Simulation summary

YMnTiSn2 [I-4m2]; GGA-PBEsol (remark: doubtful); near-Fermi-level density of states (DOS, window half-width ≈ 0.2 eV): 0.659 states/eV per atom; spin polarization ratio near the Fermi energy: -9.86 %; maximum local spin moment: 2.642 μB
EuPd5 [P6/mmm, #191]; PBEsol+SOC; near-Fermi-level density of states (DOS, window half-width ≈ 0.2 eV): 2.117 states/eV per atom; maximum local spin moment: 6.347 μB; maximum on-site orbital magnetic moment (absolute value): 0.822 μB
BS [P63/mmc]; BEEF-vdW; near-Fermi-level density of states (DOS, window half-width ≈ 0.2 eV): 0.183 states/eV per atom; Fermi-surface average of vF: 10.45 10⁵ m/s; ΔE (vs. R-3m phase): 1393 meV per atom
1T-PdSe2, +2% [1-100] uniaxial strain, lateral dimensions fixed; LDA; near-Fermi-level density of states (DOS, window half-width ≈ 0.2 eV): 0.400 states/eV per atom; Fermi-surface average of vF: 5.739 10⁵ m/s; E_strain: 3.501 meV per atom; axial stress under uniaxial loading (tensile positive): 3.034 GPa
Hf2ZrCo [Cmc21, #36], -2.4% [100] uniaxial strain, lateral dimensions fixed; HSE; near-Fermi-level density of states (DOS, window half-width ≈ 0.2 eV): 0.730 states/eV per atom; E_strain: 7.485 meV per atom; axial stress under uniaxial loading (tensile positive): -5.356 GPa
Pd7Sn3 [C2/m], +3% biaxial strain in the (001) plane; r²SCAN+SOC; near-Fermi-level density of states (DOS, window half-width ≈ 0.2 eV): 0.400 states/eV per atom
Cu2SnTe3 [Imm2, #44]; optB88-vdW; near-Fermi-level density of states (DOS, window half-width ≈ 0.2 eV): 0.216 states/eV per atom
TiCo2Si6 [P-3m1, #164], under biaxial strain of -2% in the (11-20) plane; TM; near-Fermi-level density of states (DOS, window half-width ≈ 0.2 eV): 0.355 states/eV per atom